crystal & system & theory & remark & E_t − E_V (+3/+2, m-HfO2) [eV] & E_t − E_V (+2/+1, m-HfO2) [eV] \\
\hline
an O vacancy with added H near the interface of monoclinic HfO2(001) on amorphous SiO2 & 5.9 Å into the monoclinic HfO2 from interface 1 & DFT-r2SCAN & one site in one model; a metastable level in HSE06; the passivant doesn't stay bonded at the defect; its depth differs with its charge; the same calculation in HSE06 missed its lab check & 2.72 & 0.24 \\